Calculated properties

Crystal, System, Functional, Remark, Result
low-density amorphous structure of InGaZnO4 at 4.75 grams per cubic centimetre, "In atom (neighbours O at 2.07, 2.15, 2.22, 2.22, 2.24 and 2.25 Å; nearest metal Zn at 2.99 Å; 6.53 Å from the defect) at interstitial H (charge 0; as a hydroxyl; nearest metals Ga at 2.4 Å, Zn at 2.6 Å, In at 2.7 Å, Ga at 3.2 Å and Zn at 3.2 Å)", LAK on r²SCAN geometries, a learned potential made the glass; it may ionize in a larger cell, s contribution to the local spin moment in the PAW sphere 0.003 electrons; p contribution to the atom's net spin in its projector augmented-wave (PAW) sphere 0.000 electrons; d component of the site-projected spin magnetisation (PAW sphere) 0.000 electrons
Ga2O3 in the amorphous state, "O atom (neighbours Ga at 1.89 Å (which has 3 O), Ga at 1.89 Å (4 O), Ga at 1.97 Å (5 O); 2.98 Å from the defect) at an O vacancy holding one H (charge 0; as H on metal; the missing O was bonded to 3 Ga; nearest metals Ga at 1.8 Å, Ga at 2.3 Å, Ga at 2.8 Å, Ga at 3.1 Å and Ga at 3.6 Å)", LAK on r²SCAN geometries, a learned potential made the glass; this form is never the stable one in HSE06, s contribution to the local spin moment in the PAW sphere 0.008 electrons; p contribution to the atom's net spin in its projector augmented-wave (PAW) sphere 0.073 electrons
amorphous phase of In-Ga-Zn-O with 1:3:6 cation stoichiometry, "O atom (neighbours Zn at 2.00 Å (which has 4 O), Zn at 2.04 Å (5 O), In at 2.28 Å (5 O), Zn at 2.37 Å (4 O), In at 2.53 Å (5 O); 2.25 Å from the defect) at an O vacancy with one H 2.8 Å away (charge 0; as H on metal; the missing O was bonded to 2 In, 1 Ga and 1 Zn; the metals nearest to the vacant site are In at 1.2 Å, Zn at 1.9 Å, Ga at 2.5 Å, In at 3.2 Å and Zn at 3.4 Å)", HSE06 on r²SCAN geometries, a learned potential made the glass; it may ionize in a larger cell; this form is never the stable one in HSE06, s contribution to the local spin moment in the PAW sphere 0.015 electrons; p contribution to the atom's net spin in its projector augmented-wave (PAW) sphere 0.071 electrons
amorphous phase of In-Ga-Zn-O with 1:1:4 cation stoichiometry, "O atom (neighbours Zn at 1.96 Å (which has 4 O), In at 2.06 Å (3 O), In at 2.06 Å (4 O); 4.24 Å from the defect) at an O vacancy holding one H (charge 0; as H on metal; the missing O was bonded to 1 Ga and 2 Zn; nearest metals Ga at 1.9 Å, Zn at 2.0 Å, Zn at 2.3 Å, In at 2.8 Å and Zn at 3.5 Å)", HSE06 on r²SCAN geometries, a learned potential made the glass; it may ionize in a larger cell; this form is never the stable one in HSE06, s contribution to the local spin moment in the PAW sphere 0.008 electrons; p contribution to the atom's net spin in its projector augmented-wave (PAW) sphere 0.096 electrons
amorphous In-Zn oxide (In:Zn = 1:1), "O atom (neighbours Zn at 1.94 Å (which has 3 O), Zn at 2.01 Å (4 O), In at 2.11 Å (5 O), In at 2.19 Å (6 O); 2.62 Å from the defect) at an O vacancy with one H 2.7 Å away (charge 0; as H on metal; the missing O was bonded to 2 In and 1 Zn; the metals nearest to the vacant site are In at 1.7 Å, Zn at 2.1 Å, In at 2.2 Å, In at 3.1 Å and Zn at 3.7 Å)", HSE06 on r²SCAN geometries, a learned potential made the glass; this form is never the stable one in HSE06, s contribution to the local spin moment in the PAW sphere 0.004 electrons; p contribution to the atom's net spin in its projector augmented-wave (PAW) sphere 0.035 electrons
amorphous phase of In-Ga-Zn-O with 3:1:1 cation stoichiometry, "In atom (neighbours O at 2.05, 2.12, 2.18 and 2.19 Å; H at 1.72 Å; nearest metal In at 3.02 Å; 1.72 Å from the defect) at an O vacancy with one H 2.4 Å away (charge 0; as H on metal; the missing O was bonded to 3 In and 1 Ga; the metals nearest to the vacant site are Ga at 1.6 Å, In at 2.3 Å, In at 2.5 Å, In at 3.6 Å and Ga at 3.8 Å)", LAK on r²SCAN geometries, a learned potential made the glass; it may ionize in a larger cell; this form is never the stable one in HSE06, s contribution to the local spin moment in the PAW sphere -0.006 electrons; p contribution to the atom's net spin in its projector augmented-wave (PAW) sphere 0.000 electrons; d component of the site-projected spin magnetisation (PAW sphere) 0.008 electrons
amorphous In-Ga-Zn oxide (In:Ga:Zn = 1:3:2), "Zn atom (neighbours O at 1.90, 1.95 and 2.09 Å; nearest metal Zn at 2.82 Å; 1.38 Å from the defect) at an O vacancy with one H 3.6 Å away (charge 0; as H on metal; the missing O was bonded to 1 Ga and 3 Zn; the metals nearest to the vacant site are Zn at 1.4 Å, Ga at 1.8 Å, Ga at 3.2 Å, Zn at 3.4 Å and Ga at 3.6 Å)", HSE06 on r²SCAN geometries, a learned potential made the glass; this form is never the stable one in HSE06, s contribution to the local spin moment in the PAW sphere 0.034 electrons; p contribution to the atom's net spin in its projector augmented-wave (PAW) sphere 0.036 electrons; d component of the site-projected spin magnetisation (PAW sphere) 0.007 electrons
amorphous In-Zn oxide (In:Zn = 5:1), "In atom (neighbours O at 2.18, 2.24, 2.28, 2.34, 2.39 and 2.54 Å; H at 1.82 Å; nearest metal In at 3.26 Å; 1.82 Å from the defect) at an O vacancy with one H 2.3 Å away (charge 0; as H on metal; the missing O was bonded to 3 In; the metals nearest to the vacant site are In at 1.9 Å, In at 2.1 Å, In at 2.2 Å, In at 2.9 Å and In at 3.3 Å)", LAK on r²SCAN geometries, a learned potential made the glass; it may ionize in a larger cell; this form is never the stable one in HSE06, s contribution to the local spin moment in the PAW sphere 0.007 electrons; p contribution to the atom's net spin in its projector augmented-wave (PAW) sphere 0.007 electrons; d component of the site-projected spin magnetisation (PAW sphere) 0.003 electrons
amorphous phase of In-Ga-Zn-O with 5:1:3 cation stoichiometry, "O atom (neighbours Zn at 1.98 Å (which has 4 O), In at 2.18 Å (5 O), In at 2.23 Å (6 O), In at 2.29 Å (5 O); 2.73 Å from the defect) at an O vacancy with one H 2.4 Å away (charge 0; as H on metal; the missing O was bonded to 2 In, 1 Ga and 1 Zn; the metals nearest to the vacant site are In at 2.0 Å, In at 2.0 Å, In at 2.6 Å, In at 3.3 Å and Ga at 3.5 Å)", r²SCAN, a learned potential made the glass; the structure isn't a minimum in HSE06; it may ionize in a larger cell; this form is never the stable one in HSE06, s contribution to the local spin moment in the PAW sphere 0.011 electrons; p contribution to the atom's net spin in its projector augmented-wave (PAW) sphere 0.050 electrons
amorphous phase of In-Ga-Zn-O with 1:1:2 cation stoichiometry, "In atom (neighbours O at 2.11, 2.12, 2.16 and 2.21 Å; H at 1.92 Å; nearest metal Zn at 2.99 Å; 1.92 Å from the defect) at an O vacancy holding one H (charge 0; as H on metal; the missing O was bonded to 1 In, 1 Ga and 1 Zn; nearest metals In at 2.0 Å, Zn at 2.2 Å, Ga at 2.4 Å, Zn at 3.1 Å and Zn at 3.2 Å)", r²SCAN, a learned potential made the glass; it may ionize in a larger cell; this form is never the stable one in HSE06, s contribution to the local spin moment in the PAW sphere 0.052 electrons; p contribution to the atom's net spin in its projector augmented-wave (PAW) sphere 0.030 electrons; d component of the site-projected spin magnetisation (PAW sphere) 0.005 electrons
amorphous phase of In-Ga-Zn-O with 2:3:1 cation stoichiometry, "In atom (neighbours O at 2.09, 2.11, 2.13, 2.21 and 2.32 Å; nearest metal In at 2.99 Å; 1.93 Å from the defect) at an O vacancy with one H 3.3 Å away (charge 0; as H on metal; the missing O was bonded to 2 In, 1 Ga and 1 Zn; the metals nearest to the vacant site are In at 1.9 Å, In at 2.0 Å, In at 2.6 Å, In at 2.8 Å and Ga at 3.4 Å)", LAK on r²SCAN geometries, a learned potential made the glass; this form is never the stable one in HSE06, s contribution to the local spin moment in the PAW sphere 0.027 electrons; p contribution to the atom's net spin in its projector augmented-wave (PAW) sphere 0.039 electrons; d component of the site-projected spin magnetisation (PAW sphere) 0.011 electrons
amorphous gallium-zinc oxide (1:2 Ga:Zn), "Zn atom (neighbours O at 2.00, 2.00, 2.02, 2.13 and 2.23 Å; nearest metal Ga at 2.99 Å; 4.88 Å from the defect) at an O vacancy holding one H (charge 0; as H on metal; the missing O was bonded to 1 Ga and 2 Zn; nearest metals Zn at 1.7 Å, Ga at 1.9 Å, Zn at 2.3 Å, Zn at 3.2 Å and Zn at 3.4 Å)", LAK on r²SCAN geometries, a learned potential made the glass; it may ionize in a larger cell; this form is never the stable one in HSE06, s contribution to the local spin moment in the PAW sphere 0.004 electrons; p contribution to the atom's net spin in its projector augmented-wave (PAW) sphere 0.003 electrons; d component of the site-projected spin magnetisation (PAW sphere) 0.002 electrons
amorphous phase of In-Ga-Zn-O with 1:2:1 cation stoichiometry, "O atom (neighbours Ga at 1.83 Å (which has 3 O), Ga at 1.88 Å (4 O), Ga at 2.00 Å (5 O); 2.79 Å from the defect) at an O vacancy (charge +1; the missing O was bonded to 3 Ga; nearest metals Ga at 1.8 Å, Ga at 1.9 Å, Ga at 2.2 Å, Zn at 2.8 Å and Ga at 3.5 Å)", LAK on r²SCAN geometries, a learned potential made the glass; this form is never the stable one in HSE06, s contribution to the local spin moment in the PAW sphere 0.006 electrons; p contribution to the atom's net spin in its projector augmented-wave (PAW) sphere 0.061 electrons
amorphous phase of In-Ga-Zn-O with 1:4:1 cation stoichiometry, "Ga atom (neighbours O at 1.87, 1.89, 1.98 and 2.30 Å; nearest metal Ga at 3.13 Å; 1.72 Å from the defect) with the most spin in its sphere at an O vacancy (charge +1; the missing O was bonded to 2 Ga and 1 Zn; nearest metals Ga at 1.7 Å, Ga at 2.5 Å, Zn at 2.6 Å, Ga at 2.9 Å and Ga at 3.5 Å)", r²SCAN, a learned potential made the glass; it may ionize in a larger cell; this form is never the stable one in HSE06, s contribution to the local spin moment in the PAW sphere 0.169 electrons; p contribution to the atom's net spin in its projector augmented-wave (PAW) sphere 0.102 electrons; d component of the site-projected spin magnetisation (PAW sphere) 0.000 electrons
amorphous In-Zn oxide (In:Zn = 1:5), "Zn atom (neighbours O at 1.88, 1.93 and 2.02 Å; nearest metal In at 2.79 Å; 2.87 Å from the defect) at an O vacancy holding one H (charge 0; as H on metal; the missing O was bonded to 2 In and 1 Zn; nearest metals Zn at 2.0 Å, In at 2.1 Å, In at 2.6 Å, Zn at 2.8 Å and Zn at 3.0 Å)", LAK on r²SCAN geometries, a learned potential made the glass; it may ionize in a larger cell; this form is never the stable one in HSE06, s contribution to the local spin moment in the PAW sphere 0.049 electrons; p contribution to the atom's net spin in its projector augmented-wave (PAW) sphere 0.062 electrons; d component of the site-projected spin magnetisation (PAW sphere) 0.009 electrons
amorphous indium-zinc oxide (1:3 In:Zn), "O atom (neighbours Zn at 1.87 Å (which has 3 O), Zn at 1.94 Å (4 O), Zn at 2.03 Å (4 O), Zn at 2.04 Å (4 O); 2.04 Å from the defect) at an O vacancy holding one H (charge 0; as H on metal; the missing O was bonded to 4 Zn; nearest metals Zn at 1.9 Å, Zn at 2.1 Å, Zn at 2.1 Å, Zn at 2.7 Å and Zn at 3.3 Å)", HSE06 on r²SCAN geometries, a learned potential made the glass; the structure isn't a minimum in HSE06; it may ionize in a larger cell; this form is never the stable one in HSE06, s contribution to the local spin moment in the PAW sphere 0.004 electrons; p contribution to the atom's net spin in its projector augmented-wave (PAW) sphere 0.035 electrons
amorphous gallium-zinc oxide (1:1 Ga:Zn), "Ga atom (neighbours O at 1.84, 1.89 and 1.89 Å; H at 1.60 Å; nearest metal Zn at 2.84 Å; 1.6 Å from the defect) at an O vacancy holding one H (charge 0; as H on metal; the missing O was bonded to 2 Ga and 2 Zn; nearest metals Ga at 1.7 Å, Ga at 1.9 Å, Zn at 2.2 Å, Zn at 2.4 Å and Zn at 3.5 Å)", HSE06 on r²SCAN geometries, a learned potential made the glass; this form is never the stable one in HSE06, s contribution to the local spin moment in the PAW sphere 0.015 electrons; p contribution to the atom's net spin in its projector augmented-wave (PAW) sphere 0.020 electrons; d component of the site-projected spin magnetisation (PAW sphere) 0.003 electrons